[WC] CrTi3C2N2 (space group P3m1): DOS near E_F (about ±0.2 eV) = 0.624 states/eV per atom